Calculations on ZnV<sub>2</sub>O<sub>4</sub> in R3m (spins ferromagnetic) with PBEsol yield a density of states N(E) averaged over approximately E<sub>F</sub> ± 0.4 eV of 0.529 states/eV per atom, a spin polarization near E<sub>F</sub> of 85.19 % and a largest atomic spin magnetic moment of 1.839 Bohr magnetons. In experiments on ZnV2O4 (phase not stated), the ordered moment is 0.8 μB (for V, 4.2 K).

With r2SCAN, we obtain for Au<sub>12</sub>Zn<sub>3</sub>Cu in Im-3m (-2.4% biaxial strain in the (001) plane) (remark: doubtful: the k-mesh, or the interpolation on it, may be too coarse) a density of states N(E) averaged over approximately E<sub>F</sub> ± 0.4 eV of 0.295 states/eV per atom.

With PBEsol, we obtain for Co<sub>2</sub>Cu<sub>5</sub>Ni<sub>5</sub> in C2/m (remark: doubtful: the average over energy may be far from the value at the Fermi level itself, and can even change the other way) a density of states N(E) averaged over approximately E<sub>F</sub> ± 0.4 eV of 1.090 states/eV per atom.

Calculations on Pd<sub>5</sub>Bi in Cmme (+0.75% uniaxial strain along [100]) with PBEsol yield a density of states N(E) averaged over approximately E<sub>F</sub> ± 0.4 eV of 0.789 states/eV per atom, a strain energy of 0.337 meV/atom and an axial stress under uniaxial loading (tensile positive) of 0.888 GPa.